{"compound": "Y3Fe7B2", "space_group": "R-3m", "method": "DFT-r2SCAN", "formation enthalpy [eV/atom]": -0.1}
{"compound": "MnNi2ZnN", "space_group": "P4/mmm", "method": "r2SCAN with spin–orbit coupling", "MAE per unit volume [MJ/m³]": -3.25, "magnetocrystalline anisotropy (MCA) [meV per magnetic atom]": -1.1}
{"compound": "ordered Ta0.25Nb0.75Mo", "space_group": "Pmmm", "method": "DFT-r2SCAN", "number of 5d electrons per tantalum atom in filled states": 3.9, "EF-referenced center of mass of the occupied Ta 5d partial DOS [eV]": -2.10, "number of 4d electrons per niobium atom in filled states": 4.2, "EF-referenced center of mass of the occupied Nb 4d partial DOS [eV]": -2.09, "number of 4d electrons per molybdenum atom in filled states": 5.3, "EF-referenced center of mass of the occupied Mo 4d partial DOS [eV]": -2.00}
{"compound": "Pd3CuGa2", "space_group": "Ibam", "method": "DFT-r2SCAN", "400–700 nm absorption cross section per volume of a sphere in water in the small-particle limit [μm²/μm³]": 17, "700–1350 nm absorption cross section per volume of a sphere in water in the small-particle limit [μm²/μm³]": 6.1}
{"compound": "CeAsSe", "space_group": "Pnma", "method": "DFT-r2SCAN", "EF-referenced center of mass of the occupied As 4p partial DOS [eV]": -3.11, "number of 4p electrons per selenium atom in filled states": 4.5, "EF-referenced center of mass of the occupied Se 4p partial DOS [eV]": -2.94}
{"compound": "TiCu2Au2", "space_group": "C2/m", "method": "DFT-r2SCAN", "unscreened free-carrier plasma energy ħω_p [eV]": 3.28, "lowest of the three principal unscreened plasma energies [eV]": 2.74, "position of the lowest plasmon resonance [eV]": 11.22, "fraction of incident sunlight absorbed by an opaque specimen [%]": 44, "T_vis of a 10 nm film [%]": 21, "hyperbolic window width [eV]": 0.00}
{"compound": "Y2Pd2Pb", "space_group": "P4/mbm", "method": "DFT-r2SCAN", "formation enthalpy [eV/atom]": -0.9}
{"compound": "RbDy2Cl7", "space_group": "Pnma", "method": "r2SCAN+rVV10", "incompressibility [GPa]": 24}